First-principles data

DFT (PBE) run on hexagonal TiMoN₂ (P-6), +1% uniaxial strain along [11-20] finished: strain energy = 1.036 meV per atom, axial stress under uniaxial loading (tensile positive) = 3.399 GPa